DFT results

Q: What does vdW-DF3-opt2 give for the (40-3) surface plane of BCNd₂ [C2/m]?
A: The surface energy per unit area is 0.98 J/m^2.

Task: estimate the r²SCAN result for HgPd₁₂Th₃ [P4/mmm].
Answer: formation enthalpy -0.80 eV per atom